Computed values

According to GGA-PBE, Nb2WMoO8 (C2/m) (+2.4% biaxial strain in the (100) plane) has a N(E) within ~0.4 eV of EF of 0.467 states/eV per atom, a spin polarization near the Fermi level of -5.62 %, a highest spin moment of any atom of 0.734 μB, an E_strain of 9.873 meV atom⁻¹ and a direction-averaged in-plane stress σip (positive for tension) of 5.528 GPa.